DFT results

| Formula | Space group | Case | Theory | Remark | Site preference energy (by which it's more stable than Ti on Ru's site, in the Ru-rich limit) [eV] |
|---|---|---|---|---|---|
| ruthenium aluminide | Pm-3m | substitutional Ti on the Al site (Ti_Al), CsCl structure, 108-atom host supercell | r2SCAN | not checked against measurements | 2.06 |